crystal  symmetry  system  functional  result  observed
GeSi2As  P-3m1  -  r²SCAN+D4  E_compound − E_competing phases 49 meV atom⁻¹  -
raspite (PbWO4)  P21/c  -  Boltzmann equation in r²SCAN  off-diagonal share of κ_lat at 300 K with the r2SCAN meta-GGA 20 %; anisotropy factor κ_lat(max)/κ_lat(min) at T = 300 K from the BTE with the r2SCAN meta-GGA 1.94; smallest principal value of the lattice thermal conductivity tensor at 300 K from the Boltzmann transport equation with r²SCAN 0.94 W/(m K); r2SCAN average phonon linewidth-to-frequency ratio at 300 K 3.3 %; BTE-calculated mean phonon thermal conductivity κph at 300 K using the r²SCAN functional 1.32 W/(m K)  -
K5O  Pmmn  -  DFT-r2SCAN  crystallographic density Dx 1.11 g/cc; E_compound − E_competing phases 28 meV atom⁻¹; crystal binding energy relative to isolated atoms 1.74 eV per atom; DOS at EF 0.46 per eV per atom  -
Ce2CdN2Se2  P42/nmc  -  AMSET without the carriers' screening of phonons (r²SCAN's bands fitted to HSE06's, with spin-orbit coupling)  μe (AMSET, 600 K) 0.0 cm²/(V s); (S²σ)_max (n-type, T = 600 K, AMSET) 1.3 μW/(cm K²); n-type Seebeck coefficient S (10¹⁹ cm⁻³, 600 K, AMSET) -666 uV/K; maximum n-type thermoelectric figure of merit at 600 K for an assumed κL 0.08; AMSET-calculated n-type mobility at 600 K along the axis with the second-highest mobility 0.0 cm²/(V s); Fröhlich scattering rate for electrons in the pristine material at 600 K 362.9 per ps  -
Th3P4  I-43d  -  r²SCAN+rVV10  crystallographic density Dx 8.41 g/cc; E_compound − E_competing phases -103 meV atom⁻¹; crystal binding energy relative to isolated atoms 6.37 eV per atom  density = 8.44 g/cm³ (cubic, 298 K)
Cu2HgTiS4  P-42m  (111) surface  DFT-r2SCAN  surface energy per unit area 0.4 J/m2  -
Cs2Te2S  Pnma  (001) surface  DFT-r2SCAN  surface energy per unit area 0.1 J/m2  -
Si(SeO3)2  P21/c  -  DFT-r2SCAN  cell volume per atom 12 Å³ per atom  -